Computed values

| compound | space group | system | method | remark | result |
|---|---|---|---|---|---|
| Ca3Rh8In | R3m | rhodium-site palladium (site 2 of 4), on 1 of 32 sublattice sites | PBEsol | - | density of electronic states g(E) within roughly 0.4 eV on either side of the Fermi level 1.018 states/eV per atom |
| Ta2Nb2VN5 | P-6m2 | neutral vacancy on the niobium sublattice, supercell size: 40 atoms, reference: pure elements | r²SCAN+D3(BJ)-ATM | - | formation enthalpy 4.15 eV |
| Ni2CuAl(100) | I4/mmm | 7.4 Å slab | LDA | - | density of electronic states g(E) within roughly 0.2 eV on either side of the Fermi level 0.545 states/eV per atom |
| ZrCu2In | - | (110) film, thickness: approx. 9 Å | r2SCAN | - | electron work function 4.53 eV |
| Ti4ZnInN2 | P-6m2 | - | PBEsol | - | density of electronic states g(E) within roughly 0.4 eV on either side of the Fermi level 0.470 states/eV per atom |
| MgLa7 | Fm-3m | neutral La vacancy (next to 10 La and 2 Mg), 32-atom cell | r2SCAN | - | density of electronic states g(E) within roughly 0.4 eV on either side of the Fermi level 1.332 states/eV per atom |
| MgVGaO4 | Imma | vanadium-site manganese, on 1 of 4 sublattice sites | optPBE-vdW | doubtful: it includes the strain energy of another functional's geometry | substitution energy 1.66 eV |
| La2ScIr4Ga3 | C222 | lanthanum-site barium, on 1 of 6 sublattice sites | PBEsol | - | density of electronic states g(E) within roughly 0.4 eV on either side of the Fermi level 0.552 states/eV per atom |
| NiGaSnSiO6 | R3 | - | HSE06 | doubtful: the run may have ended in a false, metastable or unconverged electronic or spin state | maximum spin magnetic moment on a single atom 1.715 μ_B |
| D019 WIr3 | - | tungsten-site indium, on 1 of 6 sublattice sites | r2SCAN | - | substitution energy 0.87 eV |
| WRu2Zn | P4/mmm | - | r2SCAN | - | mean atomic volume 14.1 A^3/atom |
| CuSnSbSe3(100) | P21/m | 8.1 Å slab | PBEsol | - | mean nearest-neighbour (NN) spacing 2.587 Å; distance between the top and bottom atomic planes of the slab 6.466 Å; separation of the closest pair of atoms 2.441 Å |
| CaHgO2(11-20) | P63/mmc | 7.1 Å slab | r²SCAN+D3(BJ)-ATM | - | conduction band minimum below the vacuum level 2.29 eV |
| LaGeI | P-3m1 | - | rVV10 | - | density of electronic states g(E) within roughly 0.4 eV on either side of the Fermi level 0.349 states/eV per atom |
| SrHOI | Pnma | (010) surface, 10.5 Å film | TASK | - | E_vac − E_VBM 5.42 eV |
| VNb2TaO8 | P2/m | niobium-site iron, on 1 of 4 sublattice sites | TM | doubtful: it includes the strain energy of another functional's geometry | substitution energy 2.09 eV |
| CsRb2Au3As2 | R-3m | - | HSE06 | - | calculated energy band gap 1.85 eV |
| ordered Hf0.5Ti0.5Ni | P21/m | - | PBEsol | - | calculated energy band gap 0.00 eV |
| Y2Pd2Au(100) | P4/mbm | 14.8 Å slab | r2SCAN | - | E_surf 1.23 J/m^2 |
| ScZrNi2(110) | Fm-3m | 6.7 Å slab | PBEsol | - | electron work function 3.57 eV |
| ordered In0.5Al0.5P0.25Sb0.75 | Cm | - | BEEF-vdW | doubtful: it includes the strain energy of another functional's geometry | ΔEf -0.15 eV/atom |
| Lu3InS2O4 | P1 | - | r2SCAN | doubtful: the cell and its end members may not have kept one structure | Lu3InO6–Lu3InS6 mixing energy (R-3 endmembers as reference) 123.8 meV atom⁻¹ |
| ZrSSe | P2/m | sheet, 4 layers | PET-OMat-S+D3(BJ) (machine-learned potential) | - | energy of cleavage 0.45 J/m^2 |
| CaRu2C2 | I4/mmm | - | PET-OMat-S (machine-learned potential) | - | elastic modulus C44 18.10 GPa; Poisson's ratio νH in the Hill approximation 0.289 |
| Ca2V3O8 | C2/m | - | HSE06 | - | maximum spin magnetic moment on a single atom 0.851 μ_B |
| MnFe3Co2 | Cmmm | (100) surface, 7.9 Å film | HSEsol | doubtful: it includes the strain energy of another functional's geometry | E_surf 2.20 J/m^2 |
| ordered Cd0.2Hg0.8Se0.6Te0.4(100) | Imm2 | 4.5 Å slab | r2SCAN | - | E_surf 0.17 J/m^2 |
| NiPtBi3 | P21/m | - | HSE06 | - | density of electronic states g(E) within roughly 0.4 eV on either side of the Fermi level 0.418 states/eV per atom |
| MgTl2SiTeSe3 | Cm | - | AM05 | - | CBM effective mass 0.30 m₀ |
| Ta4IrPdNi2Si8 | Cm | - | GAM | - | calculated energy band gap 0.00 eV |
| Ti5NbAl6(001) | Immm | 17.8 Å slab | r²SCAN+SOC | - | density of electronic states g(E) within roughly 0.2 eV on either side of the Fermi level 0.735 states/eV per atom |
| YRu6As4 | P-6m2 | neutral vacancy on the ruthenium sublattice (12-fold site), 33 atoms/cell | PBEsol | - | density of electronic states g(E) within roughly 0.4 eV on either side of the Fermi level 0.597 states/eV per atom |